Mg2SbCl (P3m1) | PET-OMat-S (machine-learned potential) | average volume per atom 27.9 Å³ per atom
cubic Cd3PdN (No. 221) | r²SCAN | average volume per atom 18.1 Å³ per atom